First-principles data

| crystal | theory | remark | result |
|---|---|---|---|
| GaAs1−xPx (x = 0.4375)/AlxGa1−xP (x = 0.8125) interface, strained to GaP (001) | HSE06 + SOC | - | conduction band offset (Al0.8125Ga0.1875P relative to GaAs0.5625P0.4375) -0.485 eV; valence band offset (GaAs0.5625P0.4375 relative to Al0.8125Ga0.1875P) 0.930 eV; calculated band gap of GaAs0.5625P0.4375 1.764 eV; calculated band gap of Al0.8125Ga0.1875P 2.208 eV |
| CaZrxTi1−xO3 (x = 0.25)/KSbO3 interface, strained to SrTiO3 (001) | a dielectric-dependent hybrid + SOC | this method failed a lab check: barrier for electrons | conduction band offset (KSbO3 relative to CaZr0.25Ti0.75O3) -3.064 eV |